Formula & System & Method & Remark & Log10 of the reaction probability per collision from the gas (300 °C, if the layer doesn't block it) \\
\hline
reaction HI* → H* + I* on Ru(0001) precovered with 1.3 dmbd per nm² & 1.59 nm² cell, dmbd: 2,3-dimethylbutadiene & harmonic transition-state theory on RPBE//rev-vdW-DF2 & any barrier to entering the layer is left out & -4.4 \\
dissociative step O2* → 2 O* on the Ir(111) slab precovered to 1.9 hfac nm⁻² & 1.61 nm² cell, hfac: hexafluoroacetylacetonate & harmonic transition-state theory on RPBE//rev-vdW-DF2 & any barrier to entering the layer is left out & -0.6 \\
surface reaction (CH3)3CNH2_ads → CH3C(CH2)(CH3)NH2_ads + H_ads on Mo(110) with 5.3 × 10¹⁴ cm⁻² of preadsorbed Br & surface cell area 1.12 nm² & harmonic transition-state theory on optB88-vdW//rev-vdW-DF2 & the same calculation in rev-vdW-DF2 missed its lab check on clean surfaces' barriers; the layer rearranges into a higher form than its reference, and a lower one may exist; any barrier to entering the layer is left out; may be too fast, as any rise to the separated fragments isn't counted & -3.3 \\
the reaction HCOOH* → HCOO* + H* on Rh(111) precovered with 1.3 acac per nm² & 1.57 nm² cell, acac: acetylacetonate & harmonic transition-state theory on optB88-vdW//rev-vdW-DF2 & the same calculation in rev-vdW-DF2 missed its lab check on clean surfaces' barriers; any barrier to entering the layer is left out & 0.0 \\
the reaction Ti(N(CH3)2)2Cl2* → Ti(N(CH3)2)2Cl* + Cl* on Al-terminated Al3Ti(110) precovered with 8.6 C per nm² & 1.4 nm² cell & harmonic transition-state theory on rev-vdW-DF2 & this method missed its lab check on clean surfaces' barriers; the layer has a lower arrangement that the search missed; the barrier may be too high, as the path starts above the reactants' lowest state; the surface itself rearranges; counts from the reactant's rearranged layer; may include a further rebuilding of the surface; the barrier may be too low, as DFT didn't follow the whole path & 0.0 \\
reaction WCl5* → WCl4* + Cl* on Si-terminated tetragonal WSi2(112) precovered with 4.8 CH3 per nm² & surface cell area 1.24 nm² & harmonic transition-state theory on RPBE//rev-vdW-DF2 & the surface itself rearranges; the layer rearranges into a higher form than its reference, and a lower one may exist; getting through the layer probably has a higher barrier; may be too fast, as any rise to the separated fragments isn't counted & -27.7 \\